At the GGA-PBEsol level, Sc2CuAl3 in R-3m shows a density of 3.86 g/cm³, an energy above competing phases of -4 meV/atom and a states at Fermi level of 0.76 per eV per atom.

At the r²SCAN level, the BaGa₆Pd(211) surface in P4/mmm, no. 123 shows a work function of 3.58 eV.

At the r²SCAN level, LaV3O9 in P21/m shows a magnetic moment of 0.00 μB/atom.

At the HSE level, ZnBeSi2N4 in Pc (temperature: 300, grain: 20) shows a lattice thermal conductivity along c at 300 K by the Boltzmann equation in HSE06 of 33.17 W/(m K).

At the r²SCAN level, Se₄SiZn₂ in I4̄2m, no. 121 shows a magnetic moment of 0.00 μB/atom.

At the r²SCAN level, C₂Nb₂Ti in R3̄m, no. 166 shows a magnetic moment of 0.00 μB/atom.

According to Boltzmann equation in r2SCAN+U, GeMnO₁₄P₄ in P1, no. 1 (temperature: 300) (remark: without scattering by spins) has a mean lattice thermal conductivity in r2SCAN+U at 300 K of 6.29 W/(m K).

At the GGA-PBEsol level, MoScSi in P6̄2m, no. 189 shows a shear modulus of 68 GPa and a Young's modulus of 178 GPa.